When Zr8Ta (I4/mmm) is calculated with r2SCAN, the optical reflectivity R at 450 nm is 52 %, the optical reflectivity R at 550 nm is 53 %, the optical reflectivity R at 633 nm is 59 % and the optical reflectivity R at 650 nm is 61 %. We ran r2SCAN on Y2RhPt5 (Pbam) and found that its interband ε2 at 0.5 eV is 30, its interband ε2 at 0.75 eV is 27, its interband ε2 at 1 eV is 20, its interband ε2 at 1.25 eV is 22, its interband ε2 at 1.5 eV is 26 and its interband ε2 at 2 eV is 15.